Compound & Case & Functional & Remark & ¹⁷O C_Q [MHz] \\
\hline
amorphous InGaZnO4 & O atom (bonded to 3 In and 1 Ga; to 2 In and 1 Ga without the defect; 3.98 Å from the defect) at an O vacancy (charge +2; the missing O was bonded to 1 Ga and 2 Zn; nearest metals Zn at 2.2 Å, Ga at 2.5 Å, Zn at 2.8 Å, Ga at 3.1 Å and Ga at 3.5 Å) & LAK on r²SCAN geometries & such values missed their lab check; a learned potential made the glass & 2.28 \\
amorphous 4:2:3 indium-gallium-zinc oxide & O atom (bonded to 3 In and 1 Zn; 3.73 Å from the defect) at an O vacancy holding one H (charge -1; as H on metal; the missing O was bonded to 3 In and 1 Zn; nearest metals In at 1.9 Å, In at 2.2 Å, In at 2.2 Å, In at 2.4 Å and Zn at 2.9 Å) & HSE06 on r²SCAN geometries & such values missed their lab check; a learned potential made the glass; it may ionize in a larger cell; metals trap two of the electrons, and in HSE06 such forms are almost never as stable as charge +1 & -1.85 \\